DFT results

With r2SCAN, we obtain for a (010) slab of LaCo2Ga5 (Immm) an E_surf of 1.36 J m⁻².